Calculated properties

crystal  symmetry  case  method  remark  result
Hf$_2$InB$_2$  Cmmm  -  DFT (PBEsol)  -  lowest q = 0 optical phonon frequency ν$_{opt}$ (minus sign if imaginary) 105.5 cm⁻¹
TiPdZn2  F-43m  Cu substituting for Pd, 1 in 8  r2SCAN meta-GGA  doubtful  substitution energy E$_{sub}$ 0.93 eV
(010) Ru$_2$CuAl$_3$ surface  Cmmm  d$_{slab}$ = 18.7 Å  vdW-DF-cx  -  work function 4.69 eV
(010) Ca$_3$Ga$_4$Al$_2$ surface  C2/m  d$_{slab}$ = 6.6 Å  DFT-LDA  -  work function 3.77 eV
NiS$_6$F$_2$  C2/m  Co$_\text{Ni}$, 1 in every 4 substituted  rVV10  not the ground state  total magnetization of the cell 9 μB; largest on-site spin moment 2.519 μB
Y$_2$Ga$_2$Se  R$\bar{3}$m  -  r2SCAN+SOC  -  electronic density of states near the Fermi level (within about 0.4 eV) 0.216 states/eV per atom
ilmenite zinc tin trioxide  -  -  r2SCAN meta-GGA  -  formation energy per atom -1.75 eV/atom
GeSi$_8$C$_3$  Pmm2  Ge$_\text{C}^{0}$ (next to 1 C), 24 atoms/cell  revTPSS  -  electronic density of states near the Fermi level (within about 0.4 eV) 0.102 states/eV per atom
(0001) La$_3$Co$_3$Bi surface  P6$_3$/m  d$_{slab}$ = 6.3 Å  DFT (PBEsol)  -  electronic density of states near the Fermi level (within about 0.2 eV) 0.740 states/eV per atom; largest on-site spin moment 0.000 μB
ordered InTe$_{0.5}$Se$_{0.5}$  P$\bar{3}$m1  atomically thin sheet, 1L  DFT-LDA  doubtful  E$_{vac}$ − E$_{CBM}$ 4.36 eV
(001) SrPt$_4$Ga$_2$ surface  P4$_2$/mnm  d$_{slab}$ = 4.0 Å  r2SCAN meta-GGA  -  electronic density of states near the Fermi level (within about 0.2 eV) 0.536 states/eV per atom
Hf3Sc3Rh4In6  Amm2  -  OFR2  doubtful: it includes the strain energy of another functional's geometry  formation energy per atom -0.66 eV/atom
Y$_2$GeAs  Cmcm  -  HSE06 hybrid DFT  -  theoretical bandgap 0.00 eV
Hf$_2$ZrPd$_4$Si$_4$  Immm  -  SevenNet-l3i5 (machine-learned potential)  without LO-TO splitting  highest-frequency Γ mode without LO–TO splitting 380 cm⁻¹
Ba$_2$SrZn  P4/mmm  -  r2SCAN meta-GGA  -  unit-cell parameter a 4.186 angstrom; lattice parameter c 10.74 angstrom
(11$\bar{2}$0) VW$_2$CN$_2$ surface  P$\bar{6}$m2  d$_{slab}$ = 5.7 Å  DFT (PBEsol)  -  E$_{surf}$ 3.44 J/m2